harmonic transition-state theory on rev-vdW-DF2 gives HCHO* → CH₂* + O* on Mo(110) precovered with 6.2 Br/nm² (1.12 nm² of surface per periodic cell) (remark: this method missed its lab check on clean surfaces' barriers) a log10 of the forward rate constant in s⁻¹ (200 °C) of 10.2, a log10 of the forward rate constant in s⁻¹ (300 °C) of 10.8, a log10 of the forward rate constant in s⁻¹ (400 °C) of 11.2 and a log10 of the backward rate constant in s⁻¹ (300 °C, per site at unit coverages) of -5.9.
harmonic transition-state theory on RPBE//rev-vdW-DF2 gives oxygen-assisted abstraction Ir(CH₂CHCH₂)₃* + O* → Ir(CH₂CHCH₂)₂* + CH₂CH(CH₂)O* on Ir(111) precovered with 5.0 O per nm² (1.61 nm² of surface per periodic cell) (remark: a lower path may have been missed; only an estimate, as no saddle converged; may be too fast, as any rise to the separated fragments isn't counted) a log10 of the forward rate constant in s⁻¹ (200 °C, per site at unit coverages) of -8.3, a log10 of the forward rate constant in s⁻¹ (300 °C, per site at unit coverages) of -4.7 and a log10 of the forward rate constant in s⁻¹ (400 °C, per site at unit coverages) of -2.2.
harmonic transition-state theory on optB88-vdW//rev-vdW-DF2 predicts that the Ir(CO)* → Ir* + CO* step on an IrAl(110) surface terminated by both Al and Ir and precovered with 6.8 Al(CH₃) per nm² (1.02 nm² of surface per periodic cell) (remark: the same calculation in rev-vdW-DF2 missed its lab check on clean surfaces' barriers; the barrier may be too high, as the path starts above the reactants' lowest state) has a log10 of the forward rate constant in s⁻¹ (200 °C) of -19.0, a log10 of the forward rate constant in s⁻¹ (300 °C) of -13.5 and a log10 of the forward rate constant in s⁻¹ (400 °C) of -9.7.
harmonic transition-state theory on RPBE//rev-vdW-DF2 gives HCOOH* dissociation to HCOO* and H* on the Rh(211) surface with 1.7 preadsorbed EtCp ligands per nm² (1.78 nm² of surface per periodic cell) a log10 of the forward rate constant in s⁻¹ (200 °C) of 11.1, a log10 of the forward rate constant in s⁻¹ (300 °C) of 11.5, a log10 of the forward rate constant in s⁻¹ (400 °C) of 11.7 and a log10 of the backward rate constant in s⁻¹ (300 °C, per site at unit coverages) of 3.1.
harmonic transition-state theory on rev-vdW-DF2 predicts that splitting of chemisorbed Al(CH₂CHCH₂)I₂ into adsorbed Al(CH₂CHCH₂)I and an iodine adatom on Al-terminated Ni₂Al₃(101̄1) (remark: this method missed its lab check on barriers) has a log10 of the forward rate constant in s⁻¹ (200 °C) of 8.9, a log10 of the forward rate constant in s⁻¹ (300 °C) of 9.7, a log10 of the forward rate constant in s⁻¹ (400 °C) of 10.3, a log10 of the backward rate constant in s⁻¹ (300 °C, per site at unit coverages) of 6.2 and a log10 of the reaction probability per collision from the gas (300 °C) of 0.0.
harmonic transition-state theory on optB88-vdW//rev-vdW-DF2 predicts that the reaction Ru(EtCp)(dmpd)* + O* → Ru(CH3C(CH)CHC(CH2)CH3)(EtCp)* + OH* on Ru(10-15) precovered with 5.9 O per nm² (1.69 nm² cell, dmpd: 2,4-dimethylpentadienyl) (remark: the same calculation in rev-vdW-DF2 missed its lab check on clean surfaces' barriers; the layer rearranges into a higher form than its reference, and a lower one may exist; the barrier may be far too high, as the path may not begin at the reactant's lowest pose; the search may have missed a lower arrangement of the layer; may be too fast, as any rise to the separated fragments isn't counted) has a log10 of the forward rate constant in s⁻¹ (200 °C, per site at unit coverages) of -9.4, a log10 of the forward rate constant in s⁻¹ (300 °C, per site at unit coverages) of -5.6 and a log10 of the forward rate constant in s⁻¹ (400 °C, per site at unit coverages) of -2.8.
harmonic transition-state theory on optB88-vdW//rev-vdW-DF2 predicts that the SiH₂I₂* → SiHI₂* + H* step on Ni/Si-terminated NiSi(111) carrying 1.3 preadsorbed N,N'-diisopropylacetamidinate (iPr-amd) ligands per nm² (1.54 nm² cell, iPr-amd: N,N'-diisopropylacetamidinate) (remark: the same calculation in rev-vdW-DF2 missed its lab check on clean surfaces' barriers; an adsorbed state may be short-lived) has a log10 of the forward rate constant in s⁻¹ (200 °C) of 10.0, a log10 of the forward rate constant in s⁻¹ (300 °C) of 10.4 and a log10 of the forward rate constant in s⁻¹ (400 °C) of 10.6.
harmonic transition-state theory on rev-vdW-DF2 gives the reaction SiH2Cl2* → SiHCl2* + H* on Co/Si-terminated CoSi(100) precovered with 3.2 Me-amd per nm² (1.56 nm² cell, Me-amd: N,N'-dimethylacetamidinate) (remark: this method missed its lab check on clean surfaces' barriers; it may split as it lands; the layer has a lower arrangement that the search missed; only an estimate, as no saddle converged) a log10 of the forward rate constant in s⁻¹ (200 °C) of 11.8, a log10 of the forward rate constant in s⁻¹ (300 °C) of 11.6 and a log10 of the forward rate constant in s⁻¹ (400 °C) of 11.5.